Calculated properties

Task: estimate the HSE06 result for tetragonal ordered Mg0.25Cd0.25Zn0.5Se [I-42m].
Answer: electron effective mass 0.15 mₑ

Q: What does PBEsol give for tetragonal AlIr3 [I4/mcm] (P = 15 GPa)?
A: The reflectance at 589 nm is 57.98 %, the refractive index at 589 nm is 3.782, the 589 nm extinction coefficient is 3.624, the refractive index at 193 nm is 1.645 and the 193 nm extinction coefficient is 1.931.

Task: estimate the MACE-MPA-0 (machine-learned potential) result for Ba2CaUO6 [Fm-3m] (remark: without LO-TO splitting).
Answer: highest optical phonon frequency at Γ 742 1/cm

Task: estimate the PBEsol result for hexagonal InZn2Ni [P6_3/mmc] (at the lattice parameters of NiZn2Al).
Answer: electronic DOS in a window of about ±0.2 eV centered on the Fermi energy 0.242 states/eV per atom

Task: estimate the r2SCAN result for rhombohedral Sc3S2 [R-3m] (-1.5% equibiaxial strain in (10-10)).
Answer: length of lattice vector a 3.612 Å, unit cell dimension c 25.97 Å, mass density 3.425 g/cm^3, avg. NN distance rNN 2.572 Å, minimum first-shell distance around Sc 2.567 Å and maximum first-shell Sc–neighbour separation r_max 2.588 Å

Task: estimate the MACE-MPA-0 (machine-learned potential) result for tetragonal In2Ta3Hf3 [I4mm].
Answer: G_Hill 43.10 GPa, Hill Young's modulus EH 115.3 GPa, elastic stiffness coefficient c11 190.8 GPa, elastic stiffness coefficient c12 59.56 GPa, elastic stiffness coefficient c13 98.97 GPa and elastic stiffness coefficient c33 166.2 GPa

Q: What does r2SCAN give for β-SnS [Cmcm]?
A: The electron effective mass is 0.24 mₑ.
In experiments on SnS (orthorhombic, Pnma), the electron mass is 0.45 m_e (density-of-states).

Q: What does HSE06 give for CuInCr4Se8 [F-43m] (spins up-up-down-down)?
A: The calculated min. direct gap is 1.023 eV and the maximum local spin moment is 3.047 μB.

Task: estimate the HSE06+D3(BJ) result for triclinic C8H20Cu2I2N4S4 [P-1] (P = 2 GPa).
Answer: calculated min. direct gap 3.176 eV

Task: estimate the r²SCAN-L result for tetragonal RhZrHf4 [P4/mmm].
Answer: reflectance at 589 nm 53.16 %, refractive index at 589 nm 3.195, 589 nm extinction coefficient 3.113, refractive index at 193 nm 1.306 and 193 nm extinction coefficient 2.245

Task: estimate the r2SCAN result for rhombohedral Cu3Ru2Mo3 [R32].
Answer: elastic stiffness coefficient c33 298.6 GPa, elastic stiffness coefficient c44 67.87 GPa, Poisson's ratio (Hill) 0.344, longitudinal sound speed in the polycrystalline material 5.649 km/s, transverse elastic wave velocity in the polycrystal 2.752 km/s and θD from the mean sound velocity 383.4 K

Q: What does HSE06 give for SmRhP [I41md]?
A: The calculated energy band gap is 0.0 eV.

Task: estimate the LDA result for orthorhombic NiPt4Fe5 [Pmmm].
Answer: compression modulus 251 GPa

Task: estimate the r2SCAN result for GeCu2O4 [C2/c].
Answer: magnetization M 0.0 μ_B/atom

Q: What does RPA@r²SCAN give for trigonal Sn2NiAuCu [P3m1] (remark: doubtful: it includes the strain energy of another functional's geometry)?
A: The formation enthalpy is -0.2 eV/atom.

Q: What does SevenNet-l3i5 (machine-learned potential) give for SrCF [C2/m]?
A: The G_Hill is 20.51 GPa, the Hill Young's modulus EH is 53.50 GPa, the Poisson's ratio (Hill) is 0.304, the longitudinal sound speed in the polycrystalline material is 4.528 km/s, the transverse elastic wave velocity in the polycrystal is 2.401 km/s and the θD from the mean sound velocity is 302.3 K.